Formula & Symmetry & Case & Method & Result \\
\hline
Al$_{2}$CoNi & #123 & - & PBEsol+DMFT & largest lasting moment of a d shell in the paramagnet 0.220 μB; largest instantaneous moment of a d shell 1.328 μB; mass enhancement of the quasiparticles 1.335 \\
AlNi$_{2}$Ta & #225 & (001)-plane biaxial strain: +0.5% & PBEsol+DMFT & largest lasting moment of a d shell in the paramagnet 0.061 μB; largest instantaneous moment of a d shell 1.018 μB; mass enhancement of the quasiparticles 1.194 \\
C40 CrSi2 & P6222 & - & PBEsol+DMFT & largest lasting moment of a d shell in the paramagnet 0.000 μB; largest instantaneous moment of a d shell 1.799 μB \\
Nb$_{2}$P$_{4}$TaW & #25 & - & PBEsol+DMFT & largest lasting moment of a d shell in the paramagnet 0.077 μB; largest instantaneous moment of a d shell 1.713 μB; mass enhancement of the quasiparticles 1.036 \\
WMoS3Se & P3m1 & +3.6% uniaxial strain along [0001], other dimensions held & PBEsol+DMFT & largest lasting moment of a d shell in the paramagnet 0.037 μB; largest instantaneous moment of a d shell 1.729 μB \\
Ta2BeNb3 & R-3m & - & PBEsol+DMFT & largest lasting moment of a d shell in the paramagnet 0.084 μB; largest instantaneous moment of a d shell 1.734 μB; mass enhancement of the quasiparticles 1.062 \\
NiFe3 & Pmmm & - & PBEsol+DMFT & largest lasting moment of a d shell in the paramagnet 1.894 μB; largest instantaneous moment of a d shell 2.440 μB; mass enhancement of the quasiparticles 4.258 \\
Fe6Co4NiPd & C2/m & - & PBEsol+DMFT & largest lasting moment of a d shell in the paramagnet 2.365 μB; largest instantaneous moment of a d shell 2.649 μB \\
BiCoS & #31 & (010)-plane biaxial strain: +0.75% & PBEsol+DMFT & largest lasting moment of a d shell in the paramagnet 0.182 μB; largest instantaneous moment of a d shell 1.389 μB; mass enhancement of the quasiparticles 1.441 \\
Cr$_{4}$N & #65 & at 7.5 gigapascals & PBEsol+DMFT & largest lasting moment of a d shell in the paramagnet 0.461 μB; largest instantaneous moment of a d shell 2.085 μB; mass enhancement of the quasiparticles 1.470 \\
WFe4 & I4/mmm & - & PBEsol+DMFT & largest lasting moment of a d shell in the paramagnet 2.003 μB; largest instantaneous moment of a d shell 2.470 μB \\
Z-phase TaCrN & P4/nmm & +0.75% biaxial strain in the (001) plane & PBEsol+DMFT & largest lasting moment of a d shell in the paramagnet 0.127 μB; largest instantaneous moment of a d shell 1.881 μB; mass enhancement of the quasiparticles 1.196 \\